Computed values

r2SCAN predicts that Ni3Sn4 in C2/m (at 600 K) has a median mean free path (MFP) of heat-conducting phonons of 13 nm, a thermal-conductivity-weighted median phonon group velocity of 2.3 km s⁻¹ and a median lifetime of the phonons responsible for heat conduction of 4.9 ps.
r2SCAN+rVV10 gives KCuS in Pnma (at 300 K) a median mean free path (MFP) of heat-conducting phonons of 13 nm, a thermal-conductivity-weighted median phonon group velocity of 1.7 km s⁻¹ and a median lifetime of the phonons responsible for heat conduction of 7.7 ps.